formula	space group	case	method	remark	result
Sn5GeSi5C	Cm	-	r²SCAN	-	average volume per atom 24.0 Å3/atom
Ta2Nb3VC3	P3m1	neutral Nb-on-Ta antisite (site 2 of 2), 36-atom cell	r²SCAN	-	mean outward NN displacement Δr around the defect 0.010 Å; largest displacement magnitude among host-lattice atoms 0.010 Å
(100)-oriented PtLaGe3 surface	P2/m	film thickness 12.7 Å	HSE06	-	electronic density of states near the Fermi level (within about 0.2 eV) 0.321 states/eV per atom
β-Lu2Si2O7	-	Ba-for-Lu substitution (BaLu), 1 out of 6	PBEsol	-	energy of substitution 4.28 eV
Pt2AgTe3	P-3m1	(0001) surface, 15.5 Å film	PBEsol	-	theoretical band gap 0.00 eV
Ti2TaNbC4	Pmmm	neutral C vacancy (next to 2 Ta and 4 Ti), 32-atom cell	r2SCAN+SOC	-	electronic density of states near the Fermi level (within about 0.4 eV) 0.293 states/eV per atom
Ta2CSeS	P2/m	-	r2SCAN+D3(BJ)	-	density 9.705 g/cm3; average nearest-neighbor distance ⟨dNN⟩ 2.351 Å; unit-cell parameter a 5.710 Å; b 3.291 Å; c lattice constant 9.004 Å; interaxial angle β in the conventional cell 101.3 degrees
AlGa5InP7	Imm2	-	r²SCAN	-	unit-cell parameter a 3.898 Å; b 3.898 Å; c lattice constant 38.75 Å
NiHf3O	Cmcm	-	PBEsol	-	formation energy from the elements -1.34 eV/atom
Cu8AgSe6	R-3	Te-for-Se substitution (TeSe), 1 out of 12	LDA	doubtful: it includes the strain energy of another functional's geometry	energy of substitution 0.12 eV
Hg6AsP3Cl4	P1	-	HSE06+D3	-	average volume per atom 28.2 Å3/atom
(110)-oriented Rh5Y4Ca surface	P4/mmm	film thickness 9.6 Å	HSE06	-	electronic density of states near the Fermi level (within about 0.2 eV) 0.422 states/eV per atom